Calculated properties

a Si vacancy with added 2 H near the interface of Si2N2O on Si(001), 3.5 Å into the Si from interface 1 by HSE (remark: one site in one model; a broken-symmetry spin state; an unsure charge correction; not checked against measurements) => binding energy (positive if bound) relative to 2 separate atoms of interstitial H 8.4 Å into the Si (Fermi level at the VBM of Si) 4.94 eV, binding energy (positive if bound) relative to 2 separate atoms of interstitial H 8.4 Å into the Si (Fermi level at mid-gap of Si) 5.45 eV